First-principles data

formula; symmetry; case; method; remark; isotropic ⁹⁹Tc hyperfine coupling a [MHz]; axial ⁹⁹Tc hyperfine coupling b (A∥ = a + 2b) [MHz]
wurtzite AlN; P6₃mc; Tc dopant on an Al site, charge +2, spin 1, about C3v symmetry, nucleus: Tc with 4 N at 1.89 to 1.94 Å, part of the defect and with the most spin; r2SCAN on HSE06 geometries; "transition-metal guests' couplings missed their lab check; the orbital term is left out, and may be large"; -261; 23.5